DFT results

[ωB97M-V//ωB97X-D3(BJ)] gas-phase dissociation SiH2(NHtBu)⁻ → SiH2⁻ + NHtBu (remark: not checked against measurements): energy of dissociation at 0 K = 3.31 eV
[binary-encounter-Bethe (BEB) theory on Hartree-Fock orbitals with an ωB97M-V threshold] gaseous SiMe2F, name: fluorodimethylsilicon (remark: not checked against measurements): 50 eV total electron ionisation (EI) cross-section = 8.95 Å², 70 eV total electron ionisation (EI) cross-section = 9.58 Å², 100 eV total electron ionisation (EI) cross-section = 9.39 Å², 200 eV total electron ionisation (EI) cross-section = 7.54 Å², 500 eV total electron ionisation (EI) cross-section = 4.48 Å², 1000 eV total electron ionisation (EI) cross-section = 2.73 Å²
[optB88-vdW//rev-vdW-DF2] Si2H6* + Br* → SiH3SiH2* + HBr* on the Si-terminated TiSi(210) surface (b < c < a) (remark: not checked against measurements; an adsorbate has partly split): energy change of the surface reaction, each species adsorbed on its own = 1.06 eV
[LAK on r2SCAN geometries] low-density a-InGaZnO4 (ρ = 5.53 g/cm³), Ga atom (bonded to 4 O at 1.83 to 1.92 Å), defect-free, quenched sample 6 (remark: such values missed their lab check; a learned potential made the glass): gallium-71 quadrupolar coupling C_Q = 22.0 MHz
[HISS] monoclinic hafnium oxide, Ni replacing Hf, net spin 2 μB at charge 0 and 1 μB at charge -1 (remark: the spin is unsure; a lower electronic state was found; the host also self-traps holes; such values missed their lab check): vertical photoluminescence energy for hole capture at charge -1 = 0.14 eV, vertical photoionization energy for hole emission from charge state 0 = 3.05 eV
[r2SCAN+rVV10] bare C54-phase TiSi2(001), tetrakis(dimethylamido)hafnium adsorbed on a full inhibitor layer of butanal (bound by butanal → C4H7O* + H*; 3.8 per nm²), 1.57 nm² cell (remark: not checked against measurements; the inhibitors move aside, over an unknown barrier; the slab has a lower form): molecular adsorption energy (negative if bound) = -0.99 eV
[r2SCAN+rVV10] a-Ta2O5 slab with 4.7 surface OH per nm², reaction O-H* + Ru(EtCp)2 → O-Ru(EtCp)* + EtCpH (Ru(EtCp)2 = bis(ethylcyclopentadienyl)ruthenium) at a full inhibitor layer of trimethoxy(propyl)silane (bound by Si(nPr)(OMe)3 + H* → SiC5H13O2* + CH4O; 1.6 per nm²), 1.27 nm² cell (remark: not checked against measurements; an unconfirmed saddle; one patch of a glass that a learned potential made; the slab has a lower form): transition-state energy referenced to the reactants at infinite separation = 0.76 eV, ΔE‡ (from the adsorbed state) = 1.69 eV, inhibitor-induced shift in transition-state energy (inhibited minus uninhibited surface, each at its best site) = 0.63 eV
[r²SCAN] iridium (Fm-3m), 1/6[11-2](111) slip: length of the slip vector, b = 1.570 Å
[r2SCAN+rVV10] (101)-oriented α-cristobalite SiO2 capped with 4.9 Cl atoms per nm² of surface, Mo(CO)6 adsorbed, 1.63 nm² cell: Δμ_z of the cell on adsorption, with z along the outward normal and positive meaning positive end outward = -0.02 e Å, ZPE correction to E_ads = 0.02 eV, molar entropy of adsorption (harmonic) at 250 °C and 1 bar = -170 J/(mol K)
[HSE06 (relaxed in HSE06)] peroxide defect formed by hole self-trapping (charge state +2) in amorphous In-Ga-Zn-O (In:Ga:Zn = 2:1:2), on atoms within a few Å of an O site at the top of the valence band, originally bonded to In at 2.06 Å, In at 2.08 Å, Zn at 2.09 Å, Zn at 2.20 Å, Fermi level at the conduction band minimum, against the perfect film (remark: a learned potential made the glass; not checked against measurements, and a related check on crystals missed; one site in one model): defect formation energy E^f[X^q] for q = +2 = 3.32 eV
[LDA on r2SCAN+rVV10 geometries] freestanding (011)-oriented ZrO2 thin film 8 cation layers thick, cut from the ferroelectric orthorhombic Pca2_1 phase, polar axis c, with 2 × (OH⁻ added on the positive face and H⁺ added on the negative face) per 38 Å² cell (remark: not checked against measurements; sensitive to the arrangement of H): electron potential energy in vacuum outside the positive polar surface minus that outside the negative one = 0.51 eV
[RPBE//r2SCAN+rVV10] H-covered Si(001)-2×1, reaction SiCl4(g) + H* → SiCl3* + HCl(g) (exchange with a surface group; the two bonds swap partners) at a surface Ge atom next to Ge, 2.36 nm² cell (remark: not checked against measurements): reactant adsorption energy (negative if bound) = 0.28 eV, reaction energy from separated reactants to separated products = 0.72 eV
[r2SCAN-D4//PBE0-D3(BJ)] gas-phase reaction SeEt2 → SeEt + Et: bond dissociation enthalpy (BDE) at 298 K = 244.8 kJ/mol
[PBEsol (partly with r2SCAN force constants) + T-matrix and Boltzmann transport] 4H-silicon carbide, Au replacing Si, 4H polytype, hexagonal (h) Si site, neutral, 3 unpaired electrons, averaged over directions (remark: the same calculation in r2SCAN missed its lab check; leaves out scattering by the defect's spin or reorientation; from a small supercell, whose images affect the defect strongly): κ_L at 300 K with 1 × 10¹⁷ defects/cm³ = 422 W/(m·K), κ_L at 300 K with 1 × 10¹⁸ defects/cm³ = 397 W/(m·K), phonon contribution to the thermal conductivity at 300 K with 1 × 10¹⁹ defects per cm³ = 300 W/(m·K), lattice contribution to the thermal conductivity at 300 K with 1 × 10²⁰ defects per cm³ = 130 W/(m·K)
[PBEsol on HSE06 geometries] c-silicon, substitutional B impurity adjacent to Cr at an interstitial site, charge +1, spin 2, about Cs symmetry: integrated spin density summed over all B sites = 0.06 electrons, integrated spin density summed over all Cr sites = 2.85 electrons, integrated spin density summed over all Si sites = 1.10 electrons
[LDA] polar orthorhombic (Pca21) Hf0.5Zr0.5O2 with La on 12.5% of the cation sites and compensating vacancies on 3.12% of the O sites, (111) film at 0% biaxial strain, one quasi-random Hf14Zr14La4O62 cell (remark: not checked against measurements; the polar phase is strongly distorted): a = 5.212 Å, unit-cell parameter b = 5.083 Å, c lattice parameter = 5.125 Å
[ωB97X-D3(BJ)] gaseous SiMeI3⁻, doublet, anion of: triiodo(methyl)silane: zero-point vibrational energy = 1.076 eV, harmonic wavenumber of the lowest-frequency vibration = 27 cm⁻¹, highest harmonic vibrational frequency = 3162 cm⁻¹
[r2SCAN ΔSCF] amorphous Al2O3 capacitor with TaN(001) electrodes and 4.8 excess O atoms per nm², Al atom (bonded to 4 O at 1.75 to 1.79 Å; 5.0 Å into the amorphous Al2O3 from the electrode's outer plane) in a stack (remark: atoms' shifts narrowly missed their lab check; one small model of the interface; the stack has a lower, rebuilt form; the oxide's binding energies are probably too high): binding energy of the aluminum 2p core level from the Fermi energy, calibrated using one experimental line = 75.51 eV
[HSE06 ΔSCF on r2SCAN+rVV10 geometries] bare Ge(100), with buckled dimers (p(2×2)), N atom (in H8NSi3; bonded to 3 Si) of reacted trisilylamine (split into H8NSi3 (on Ge) and H (on Ge)), coverage 0.78 per nm² (remark: not checked against measurements; other products may be lower): N 1s core-level shift with respect to N bound to 3 Si atoms in gaseous SiH3(NSi2H6) = -0.88 eV
[ωB97M-V//ωB97X-D3(BJ)] gas-phase ion-pair formation e⁻ + BMe2(OCH2CF3) → BMe2⁺ + OCH2CF3⁻ + e⁻ (remark: not checked against measurements): thermodynamic threshold energy at 0 K = 9.35 eV
[r²SCAN] La-doped polar orthorhombic HfO2 (Pca2₁) with La on 6.25% of cation sites and charge-compensating vacancies on 1.56% of O sites, (001) film at -3% biaxial strain, one quasi-random Hf30La2O63 cell, single domain, axis 1 the long one and 3 along the polarization as counted from fluorite (remark: not checked against measurements; functionals disagree widely): piezoelectric strain coefficient d33,f of a clamped thin film, normal to the film plane = -0.04 pm/V
[LAK on r2SCAN+rVV10 geometries] Nb-doped 2H-WSe2 (P63/mmc, 12.5% of W sites substituted, 2.0×10²¹ cm⁻³), bulk layered crystal, periodic array of neutral dopants, at the undoped r2SCAN+rVV10 lattice, no spin-orbit coupling (remark: the same calculation in HSE06 missed its lab check; the sampled k-points may miss some valleys): optical (conductivity) effective mass of holes = 0.930 m_e, unscreened plasma frequency = 1.73 eV
[harmonic transition-state theory on rev-vdW-DF2] the reaction RhCl2* → RhCl* + Cl* on Si-terminated MnP-type RhSi(011) (axes b < a < c) (remark: this method missed its lab check on barriers; no saddle was found on the path): log10 of the site-normalized backward rate constant in s⁻¹ at unit coverages, 300 °C = 9.2
[r2SCAN on r2SCAN+rVV10 geometries] (2×2)-O_hcp/Ru(0001) at θ_O = 0.25, surface O atom (bonded to 3 Ru, and to Mo of the adsorbate; 0.4 Å above the adsorbate-free surface's top heavy atom) beside the adsorbed product of the step MoO2Cl2 → MoO2Cl* + Cl*, coverage 0.99 per nm² (remark: the product may have lower forms): initial-state Bader charge of O (no core hole) = -0.99 e, Bader charge of O with the core hole (hole charge included) = -0.71 e
[transition-state theory on rev-vdW-DF2//r2SCAN+rVV10] amorphous Si3N4 with surface densities of 4.3 NH2 and 4.3 NH per nm², reaction N-H* + HfCp(NMe2)3 → N-Hf(C5H5)(NMe2)2* + HNMe2 (HfCp(NMe2)3 = (cyclopentadienyl)tris(dimethylamido)hafnium) at a full inhibitor layer of trichloro(propyl)silane (bound by Si(nPr)Cl3 + H* → SiC3H7Cl2* + HCl; 2.6 per nm²), less one molecule per cell,, 1.16 nm² cell, gas at 10 Pa (remark: not checked against measurements; its edge-sharing tetrahedra may be unusually reactive; one patch of a glass that a learned potential made; the slab has a lower form; with estimated vibrations): Arrhenius parameter E_a for the rate constant from the adsorbed state at 250 °C = 2.01 eV, log10 k_fwd (k_fwd in s⁻¹, adsorbed reactant) at 250 °C = -11.0, log10 of the back-reaction rate constant in s⁻¹ at 250 °C = 10.7, lg of the reactive collision probability at the surface at 250 °C = -24.8
[B3LYP-D4/C-PCM] intermediate in the aqueous cleavage of the Sn-O bond of Sn(OH)3-OSn(OH)3 (a cluster model of SnO2) by HF with H3O⁺, 3 further explicit waters, etchant at 1 mol/L, its parts already together, a path on which the metal first binds the new group; at this point: with the bond whole and a new group other than water on the metal: Sn–O distance to the leaving group = 2.094 Å, tin–fluorine distance in the new bond = 1.997 Å, new bond–leaving group bond angle = 89 °
[r²SCAN] ZrO2:Sn (polar orthorhombic, Pca2_1) with Sn on 6.25% of cation sites and 1.56% of O sites vacant, the vacancies uncompensated, stress-free, one quasi-random Zr30Sn2O63 cell, uniform polarization reversal with oxygen crossing the cation planes, through Pbcm (remark: the same calculation in r2SCAN+rVV10 missed its lab check; real films switch at far lower fields): E_c,int from the path's maximum slope, forward direction = 13.8 MV/cm, ideal coercive field from the steepest point of the switching energy profile, backward = 13.1 MV/cm
[PBEsol ΔSCF on r2SCAN+rVV10 geometries] F-covered AlN(0001) (3 F per 4 topmost Al), Al atom (in C2H6Al; bonded to 2 C, and to 2 F of the surface) of reacted AlMe2Cl (split into C2H6Al (on Al and F) and Cl (on Al)), coverage 1.00 per nm² (remark: its lab check passed, but had no case like this; the slab has an unscreened polarization field; the slab's own field lowers the top's lines by roughly 0.55 eV against the substrate's; its calibration, in a metal, may not carry over; other products may be lower): E_B(Al 2p3/2) (adsorbate-free surface E_vac = 0, calibrated to one experimental line) = 81.30 eV
[rev-vdW-DF2] single Mo atom adsorbed on the bare (001) surface of W2N in the tetragonal β-Mo2N structure (remark: the adatom is metastable, as it's lower once it enters or rearranges the surface; the surface is metastable, as it has a lower form): adatom–W bond length (shortest) at the most stable site = 2.55 Å, adatom z coordinate at its ground-state site, with the clean surface's topmost atom at z = 0 = 1.35 Å, Bader charge in the most favourable adsorption site = -0.06 e, magnitude of the Hirshfeld atomic spin population N↑ − N↓ of the adatom at the minimum-energy site = 0.00 Bohr magnetons
[ωB97M-V//ωB97X-D3(BJ)] gas-phase dissociation Htriaz⁺ (rearranged) → CH3CHNNNHCH(CH3)2⁺ + CH3, parent molecule: 1,3-diisopropyltriazene (remark: not checked against measurements; the ion is at best metastable): energy of dissociation at 0 K = 1.75 eV
[PBEsol on rescaled r2SCAN geometries] tungsten (Im-3m), freestanding [100]-oriented nanowire, 0.76 nm in diameter,, 9 atoms per repeat, 300 K, current along the wire (remark: not checked against measurements): ballistic conductance G_b = 12.7 G₀, ballistic conductance per unit cross-sectional area = 2.20 ×10¹⁵ S/m², ratio of ballistic conductance per cross-sectional area to that of the bulk = 2.22, ratio of electrical conductivity to that of the bulk for a common constant relaxation time = 1.77
[CCSD(T)//ωB97X-D3(BJ)] dissociative electron capture by InCl(NH2)2 in the gas phase giving InCl(NH2) + NH2⁻ (remark: not checked against measurements): thermodynamic threshold energy at 0 K = 2.32 eV